BiSbSe3 (R3m, rhombohedral), freestanding sheet, 2 layers | HSE06 hybrid DFT | calculated band gap: 0.69 eV
Ga3Al3AsP5 (Cm) | HSE06 hybrid DFT | calculated band gap: 2.24 eV
HfTiO4 (P21212, orthorhombic), (010) face, 7.6 Å film | rVV10 | calculated band gap: 2.53 eV [experiment: HfTiO4 (orthorhombic, Pbcn): optical gap 3.42 eV (film, annealed, indirect allowed transition, XPS Hf:Ti 0.38:0.62, optical absorption)]
WRuO4 (Cmmm), (100) surface, 13.5 Å film | RPBE | calculated band gap: 0.00 eV
CoSn2 (I4/mcm, tetragonal), (101) face, 10.2 Å film | GGA-PBE | calculated band gap: 0.00 eV
CuAl7 (R-3m, rhombohedral), (11-20) face, 4.3 Å film | DFT-LDA | calculated band gap: 0.00 eV
GeSiN2O (P21, monoclinic) | WC | calculated band gap: 3.80 eV
zinc-blende GaN (F-43m), (110) surface, 8.0 Å film | PBE0@PBE | calculated band gap: 3.43 eV [experiment: bulk GaN (cubic, F-43m): band gap 3.23 eV (300 K)]